Computed values

crystal; theory; remark; result
Re(0001) grown on Lu2Sn2O7(110); r2SCAN+rVV10; this method failed a lab check: work of separation; interface separation energy 1.44 J/m²
NaLuS2(10-14) grown on ZrOS(110); r2SCAN+rVV10; -; "interface separation energy 0.89 J/m²; minimum interfacial distance 2.29 angstrom; dipole potential step across the interface -0.70 eV"
Zr(0001) on Si2N2O(010) (sinoite structure); r2SCAN+rVV10; this method failed its lab check; "work of interfacial separation per unit area 3.21 J/m²; interfacial work of adhesion (bounded above by 2γ of the metal) 3.21 J/m²; angle of contact 50 deg"
Im-3m Nb(110) on C2/c Y2GeO5(20-1); r2SCAN+rVV10; this method failed a lab check: work of separation; interface separation energy 1.92 J/m²
Pt(100) grown on BaNb2O6(021); r2SCAN+rVV10; this method failed a lab check: work of separation; interface separation energy 0.83 J/m²
film of In(101) on B-type pentoxide-type Nb2O5(110); r2SCAN+rVV10; this method failed a lab check: a work of adhesion's change between two substrates; "work of interfacial separation per unit area 0.65 J/m²; interfacial work of adhesion (bounded above by 2γ of the metal) 0.65 J/m²; angle of contact 75 deg"
Fm-3m Au(100) on P63/mmc CuScO2(10-10); r2SCAN+rVV10; this method failed a lab check: work of separation; interface separation energy 0.96 J/m²
bilayer CuBiP2Se6 (space group 148); r2SCAN+rVV10; this method failed a lab check: work of separation; separation work 0.265 J/m²